Formula; Symmetry; Case; Method; Remark; Result; measured
ordered TiSi0.5Ge0.5; Pmmm; +4.5% shear strain between [010] and [001]; LDA; -; "density of states within about 0.2 eV of the Fermi energy 0.527 states/eV per atom; strain energy Es -2.504 meV per atom; shear stress τ -0.752 GPa"; -
murashkoite (FeP); -; -2% biaxial strain in the (010) plane; PBEsol; doubtful; density of states within about 0.2 eV of the Fermi energy 0.395 states/eV per atom; -
AuGaSeTe; R3m; -; PBEsol; -; "density of states within about 0.2 eV of the Fermi energy 0.189 states/eV per atom; Fermi velocity averaged over the Fermi surface 4.073 10⁵ m/s"; -
zirconium molybdenum nitride (ZrMoN2); Pmm2; -; r2SCAN; -; density of states within about 0.2 eV of the Fermi energy 0.090 states/eV per atom; -
Ag3Ga3Sn2; Pmm2; at 2 GPa; SCAN; -; density of states within about 0.2 eV of the Fermi energy 0.362 states/eV per atom; -
Sr2Ti2Bi2OF2; I4/mmm; -; PBEsol; -; density of states within about 0.2 eV of the Fermi energy 0.389 states/eV per atom; -
ordered AlP0.5As0.5; R-3m; -1% biaxial strain in the (0001) plane; r2SCAN; -; "density of states within about 0.2 eV of the Fermi energy 0.262 states/eV per atom; Fermi velocity averaged over the Fermi surface 7.497 10⁵ m/s"; -
fluorite PrO2; -; at 8 GPa; r2SCAN; -; "density of states within about 0.2 eV of the Fermi energy 1.533 states/eV per atom; Fermi velocity averaged over the Fermi surface 0.904 10⁵ m/s; spin polarization around the Fermi energy 100 %; highest spin magnetic moment among all atomic sites 1.210 μB"; PrO2 (Fm-3m) at ambient pressure: ordered moment 0.6 μB (for Pr, low temperature, approximate value)
iridium tungsten sulfide (IrWS); Pmn21; -; LDA; -; density of states within about 0.2 eV of the Fermi energy 0.977 states/eV per atom; -
CuZr; Pm-3m; +2% biaxial strain in the (111) plane, other dimensions held; r2SCAN; doubtful: the average over energy may be far from the value at the Fermi level itself, and can even change the other way; density of states within about 0.2 eV of the Fermi energy 1.425 states/eV per atom; -
intermetallic Ag2AuSn; Pmmn; -; PBE; -; density of states within about 0.2 eV of the Fermi energy 0.291 states/eV per atom; -
C15 MgZn2; Fd-3m; started as R32; RPBE; -; density of states within about 0.2 eV of the Fermi energy 0.227 states/eV per atom; -